DFT (r2SCAN) predicts that LaO$_2$ (C2/m, No. 12) has a relative energy E$_{rel}$ (reference: Immm structure) of -79.51 meV per atom.